| compound | space group | case | theory | remark | result |
|---|---|---|---|---|---|
| Ta2AlC | P63/mmc, #194 | silicon incorporated on the aluminum sublattice | r2SCAN | not checked against measurements | defect formation energy of dissolved Si, chemical potentials fixed by bulk Si and bulk Al 0.36 eV |
| Fe atom inserted into amorphous HfO2 | - | for q = 0, averaged over cells with only the lowest-energy site of each counted | r2SCAN+rVV10 on r2SCAN geometries | not checked against measurements; a learned potential made the glass; charge or spin leaves the guest in some cells; the glass settled further in some cells | solution energy referenced to bulk Fe 2.23 eV; solution energy relative to a free iron atom -2.65 eV |
| CoSi2 | Fm-3m | Y on Si's site | r2SCAN | not checked against measurements | defect formation energy of dissolved Y, chemical potentials fixed by bulk Y and bulk Si 2.24 eV |
| P atom inserted into amorphous Ti38B25N37 | - | inserted into the largest voids, then relaxed, average over sites | RPBE on r2SCAN geometries | not checked against measurements; a learned potential made the glass | solution energy referenced to bulk P 0.71 eV |